Computed values

Q: What does PBE give for CrCdSeTe (space group R3m, rhombohedral) (remark: doubtful: it includes the strain energy of another functional's geometry)?
A: The formation energy from the elements is -0.21 eV per atom.

Task: estimate the PET-OMat-S (machine-learned potential) result for Al2PBi (space group R3m, rhombohedral).
Answer: formation energy from the elements -0.13 eV per atom